## sinoite (Si2ON2), substitutional phosphorus on the oxygen site, at the chemical potential limit most favorable to the defect
r2SCAN with HSE06 band edges results
formation energy for E_F in the middle of the band gap: 2.37 eV

## Gd0.5Y1.5Ti2O7 [Fd-3m, no. 227], randomly substituted solid solution
r²SCAN results
mean abs. μ_spin in Gd spheres: 6.83 μB

## Zr3SiO8 [I-42m, no. 121], substitutional erbium on the zirconium site, under growth conditions most conducive to the defect, on the 2a site at (0, 0, 0)
r2SCAN with HSE06 band edges results
formation energy for E_F in the middle of the band gap: -0.37 eV

## BiMg2O2(PO4) [Pnma, no. 62], substitutional nitrogen on the oxygen site, 4c site (0.26, 0.25, 0.31), most favorable growth conditions for this defect
r2SCAN with HSE06 band edges results
formation energy for E_F in the middle of the band gap: 3.43 eV

## Ba2GeO4 [P2_1/c, no. 14], hydrogen in an interstitial position, at the chemical potential limit most favorable to the defect
r2SCAN with HSE06 band edges results
formation energy for E_F in the middle of the band gap: 0.69 eV

## AgInSe1.25S0.75 [I-42d, no. 122], randomly substituted solid solution
r2SCAN+rVV10 results
average Ag–Se nearest-neighbor distance: 2.65 Å
average Ag–S nearest-neighbor distance: 2.53 Å
average In–Se nearest-neighbor distance: 2.59 Å
average In–S nearest-neighbor distance: 2.49 Å

## InP, C migration by the interstitial mechanism, zinc-blende, charge 0, unpaired electrons: 2
r²SCAN results
remark: If the spin changes on the way, to 0 unpaired electrons, the barrier in r2SCAN could be as low as 1.05 eV; If the spin changes on the way, to 0 unpaired electrons, the barrier in HSE06 could be as low as 1.12 eV
barrier to long-range migration in 3D: 1.26 eV

## calcite-type MgCO3, magnesium interstitial
r2SCAN with HSE06 band edges results
remark: further charges may be stable
luminescence band width at room temperature for capture of an electron by the defect with charge +2: 1.02 eV

## wurtzite ZnO [P6_3mc, no. 186], silver–tin defect pair (Ag_Zn–Sn_Zn)
PBE0 results
trap level E_t − E_v (2+/+): 0.77 eV

## K2SrCu(NO2)6 [Fmmm, no. 69], (001) face, terminated by N over 2 O, from the bulk band edges
HSE results
E_vac − E_VBM: 6.48 eV

## RbMgAsI6 [P312, no. 149], hydrogen in an interstitial position
r2SCAN+rVV10 with HSE06 band edges results
trap level E_t − E_v (0/−): 1.46 eV
trap depth E_c − E_t (0/−): 1.76 eV

## alpha-Ga4GeO8
r2SCAN with HSE06 band edges results
p-type doping limit above the VBM: 2.17 eV
n-type doping limit (E_CBM − E_F): 0.37 eV